Calculated properties

According to GGA-PBEsol, hexagonal AlRh [P-6m2] has a density of states at the Fermi level of 0.715 states/eV per atom and a mean Fermi speed of 5.042 10⁵ m/s. At the r²SCAN level, cubic Cu3Si4O12 [Im-3] shows a calculated band-gap energy of 0.00 eV. At the GGA-PBE level, monoclinic Ti5HfC3N3 [Pm] ([001]–[010] shear strain: +4.5%) shows a calculated band-gap energy of 0.00 eV. At the AM05 level, theta-Al2O3 [C2/m] (+4.5% shear strain between [010] and [100]) shows a hole effective mass (harmonic mean over directions) of 3.863 m0, a ΔE vs. the undeformed cell of 6.882 meV/atom and a shear stress τ of 5.162 GPa. At the GGA-PBE level, triclinic ordered YGaAl0.5In0.5N3 [P1] (P1 ordering, 43% unlike pairs) shows a V/N of 14.1 Å^3/atom. At the PET-OMat-S (machine-learned potential) level, tetragonal Ru9MoNb2 [P4/mmm] shows a frequency of the lowest Γ-point optical mode (negative values denote imaginary frequencies) of 90.05 cm^-1. According to rev-vdW-DF2, 1T-TiSe2 [P-3m1] has a frequency of the lowest Γ-point optical mode (negative values denote imaginary frequencies) of 138.5 cm^-1. At the GGA-PBEsol level, zincblende MgS shows a K0 of 58 GPa. In the lab, MgS (Fm-3m) shows a bulk modulus of 78.9 GPa. At the SevenNet-l3i5+D3(BJ) (machine-learned potential) level, monoclinic ordered W0.5Mo0.5SSe [Pm] (-4.5% biaxial strain parallel to (001), zero out-of-plane strain) (remark: without LO-TO splitting) shows a highest phonon wavenumber at q = 0 (without LO–TO splitting) of 416 cm^-1. At the MACE-MPA-0+D3(BJ) (machine-learned potential) level, orthorhombic ordered Mg0.6Cd0.4O [Immm] ((001) plane strained biaxially by +3%) shows a ΔE vs. the undeformed cell of 15.36 meV/atom and a mean biaxial stress (tension positive) of 7.264 GPa. At the PET-OMat-S (machine-learned potential) level, SnC8Si [Cm] shows a K0 of 261 GPa. At the r2SCANh level, Ta2O5 [Pmmn] (on the lattice of V2O5) shows a calculated band-gap energy of 3.92 eV. In experiments on unstrained Ta2O5 (phase not stated), the band gap is 4.1 eV (approximate value). At the PBE+D3(BJ) level, hexagonal MoPBr [P-6m2] (cell parameters taken from MoAsBr) shows a calculated band-gap energy of 0.00 eV. According to GW (G0W0@PBE), trigonal YLaO3 [P3m1] has a calculated band-gap energy of 5.77 eV. At the r²SCAN level, hexagonal WN [P-6m2] shows an electronic density of states near the Fermi level (within about 0.2 eV) of 0.491 states/eV per atom, a mean Fermi speed of 7.315 10⁵ m/s, a G_VRH of 181.2 GPa, a Young's modulus E in the Hill approximation of 472.4 GPa, an elastic stiffness c11 of 683.5 GPa and an elastic stiffness c12 of 196.3 GPa. In experiments on WN (phase not stated), the Young's modulus is 390 GPa (single crystal). According to PET-OMat-S (machine-learned potential), PbFe2SnO6 [P4/mmm] has a V/N of 12.0 Å^3/atom. According to PET-OMat-S (machine-learned potential), Hf3TiN4 [C2/m] (+1.5% biaxial strain in the (010) plane) has a V/N of 11.4 Å^3/atom. At the GGA-PBEsol level, cubic AgNaO [F-43m] (remark: doubtful; without LO-TO splitting) shows a highest phonon wavenumber at q = 0 (without LO–TO splitting) of 295 cm^-1. At the GGA-PBE level, Mo4Mn2Ru7 [R-3m] shows a magnetization M of 0.00 μ_B/atom. At the GGA-PBE level, orthorhombic ordered WZr0.5Ti0.5N2 [Cmmm] (under 2 GPa pressure) shows an electronic density of states near the Fermi level (within about 0.2 eV) of 0.491 states/eV per atom. At the GGA-PBEsol level, Sr2BN2Br [R-3m] (-1% biaxial strain in the (0001) plane) shows a V/N of 21.0 Å^3/atom. At the RPBE level, trigonal Nb3CO2 [P-3m1] (cell parameters taken from Nb3CN2) shows a calculated band-gap energy of 0.00 eV. At the r²SCAN level, monoclinic Zn4Cd2PbSnTe8 [Pm] shows a smallest first-neighbour distance of tellurium of 2.632 Å and a largest Te–ligand distance in the first coordination shell of 3.015 Å. According to MACE-MPA-0 (machine-learned potential), rhombohedral Pt3Pd [R-3m] has an E_form of -0.02 eV/atom.